{"compound": "Sr2ZrPdO6", "space_group": "Fm-3m", "method": "CAM-B3LYP", "calculated electronic band gap [eV]": 6.32}
{"compound": "Al2BaO6Zr", "space_group": "P21/c", "system": "+2.4% biaxial strain in (001), no Poisson relaxation", "method": "HSE06@PBE", "calculated electronic band gap [eV]": 5.64}
{"compound": "AuCN", "space_group": "R3m", "method": "HSE06+D3", "calculated electronic band gap [eV]": 4.43}
{"compound": "MgPd5Sn", "space_group": "P4/mmm", "method": "HSE06", "calculated electronic band gap [eV]": 0.00}
{"compound": "CdGa4Se7", "space_group": "C2/c", "method": "PBEsol", "remark": "doubtful: the gap is so narrow that the bands may be crossed or inverted", "calculated electronic band gap [eV]": 0.14}
{"compound": "Ti3Sn", "space_group": "Pm-3m", "method": "rSCAN", "calculated electronic band gap [eV]": 0.00}
{"compound": "CaPb2Hf3O9", "space_group": "Cmmm", "method": "PBEsol", "calculated electronic band gap [eV]": 2.92}
{"compound": "GeC2N4", "space_group": "Pn-3m", "method": "HSE06", "calculated electronic band gap [eV]": 5.69}
{"compound": "α-P2Zn3", "system": "-3% biaxial strain in (001), no Poisson relaxation", "method": "r2SCAN", "calculated electronic band gap [eV]": 0.55, "observed": "unstrained P2Zn3 (P42/nmc): band gap 1.5 eV (300 K, direct)"}
{"compound": "Nb4P5", "space_group": "I4/m", "system": "+1% biaxial strain in (001), no Poisson relaxation", "method": "r2SCAN", "calculated electronic band gap [eV]": 0.00}
{"compound": "B4CCl6O", "space_group": "R3m", "system": "at p = 0.5 GPa", "method": "DD-r2SCANH", "calculated electronic band gap [eV]": 7.36}
{"compound": "Al2NbO8Ta", "space_group": "Pnc2", "system": "at p = 12 GPa", "method": "LDA", "calculated electronic band gap [eV]": 3.02}
{"compound": "TaAg", "space_group": "Pm-3m", "system": "on the lattice of TaRu", "method": "HSE06", "calculated electronic band gap [eV]": 0.00}
{"compound": "Ti4CoCu8Al3", "space_group": "P4/mmm", "method": "optB88-vdW", "calculated electronic band gap [eV]": 0.00}
{"compound": "ZnSbP", "space_group": "R3m", "system": "on the lattice of HgSbP", "method": "LDA (VWN)", "calculated electronic band gap [eV]": 0.00}
{"compound": "GeIr2Zn", "space_group": "Fm-3m", "method": "vdW-DF2", "calculated electronic band gap [eV]": 0.00}